Computed values

AuAg (112̄0) (P6̄m2) (8.6 Å film) was studied in EAM (force field), where its E_surf equals 1.1 J/m^2.
Within DFT (LDA), scandium niobate (Pc) (remark: doubtful) is found to have a direction-averaged hole mass mh (harmonic mean) of 4.275 m0.
Within DFT-PBE, CuInSSe (R3m) is found to have an average volume per atom of 24 A^3/atom.
C at the N position (C_N) in calcium diazenide (I4/mmm) (1 in 16) was studied in LAK (remark: doubtful: it includes the strain energy of another functional's geometry), where its ΔE_sub equals -0.1 eV.
A 2D slab of Mg₂Sb₂Se₃S₃ was studied in PBE+D3 (remark: doubtful), where its electron affinity (EA) equals 4.8 eV.
Within rev-vdW-DF2, hexagonal GST-147 is found to have an a of 4.303 Å and a c lattice constant of 23.68 Å. Experiment gives it a = 4.21, c = 23.65 Å (hexagonal).
orthorhombic perovskite lanthanum scandate (001) (11.3 Å film) was studied in DFT-PBEsol, where its ionization potential (IP) equals 5.6 eV.
In₄AlGa₃P₈ (P3m1) was studied in GFN1-xTB (tight binding), where its average volume per atom equals 24 A^3/atom.